DFT results

Q: What does DFT-LDA give for O substituting for C in HfWCGe (R3m) (1 in 7)?
A: The density of states within about 0.4 eV of the Fermi level is 0.487 states/eV per atom.

Task: estimate the HSEsol result for ordered Ge₀.₂₅Si₀.₇₅ (P3m1).
Answer: computed widest gap near the Fermi level 1.092 eV and computed gap between filled and empty levels 1.092 eV